the reaction CNH2* → NH2* + C* on Co/Si-terminated CoSi2(110); r2SCAN+rVV10//rev-vdW-DF2 (remark: the same calculation in rev-vdW-DF2 missed its lab check); activation barrier relative to the adsorbed reactant: 1.38 eV
decomposition of SiCl2* to SiCl* and Cl* on the Sc/Si-terminated (010) surface of ScSi indexed with c < a < b; RPBE//rev-vdW-DF2 (remark: the saddle is mainly another motion than the bond's breaking; the top lies below the separated reactants or products); activation barrier relative to the adsorbed reactant: -0.01 eV; saddle-point energy with respect to the gaseous reactant: -2.39 eV